CsAg₂TlSe₂ (cesium silver thallium selenide) [P-3m1, no. 164] / PBEsol / ΔEf: -0.45 eV atom⁻¹
Ge₂H₂Cl₄ [P2₁/c, no. 14] / rVV10 / average electron effective mass: 1.84 m0
intermetallic CaIrAu [Imma, no. 74] / PBEsol / ΔEf: -0.46 eV atom⁻¹
Zr₆AlCrO₂ (zirconium aluminum chromium oxide) [Amm2, no. 38], at 8 GPa / r2SCAN / longest Zr bond length in the first coordination shell: 2.324 Å / volumetric strain: -4.865 %